First-principles data

FeLaCN (P4/nmm, No. 129), (100) facet, film thickness 9.0 Å
functional: r2SCAN meta-GGA
specific surface energy: 1.82 J/m²

Zn5Zr4Hf (P4/mmm, No. 123), (110) facet, film thickness 9.3 Å
functional: r2SCAN+SOC
remark: doubtful: it includes the strain energy of another functional's geometry
specific surface energy: 1.86 J/m²

Sn2BeMgAs4 (I-4, No. 82), (100) facet, film thickness 11.6 Å
functional: r2SCAN meta-GGA
specific surface energy: 0.83 J/m²

RbNa2AuO2 (Pnnm), (010) surface, 10.1 Å film
functional: r2SCAN meta-GGA
specific surface energy: 0.50 J/m²